Simulation summary

formula & space group & theory & cell volume per atom [Å³ per atom] \\
\hline
tetragonal V₂Rh₉Cu & P4/mmm & r2SCAN & 13.4 \\
Hf3Ni4Si4 & Immm & r2SCAN & 13.8 \\
rhombohedral NbS₂ (niobium disulphide) & R3m & r2SCAN+rVV10 & 19.6 \\
monoclinic InGaBr₃ & P2₁/c & r2SCAN+rVV10 & 32.3 \\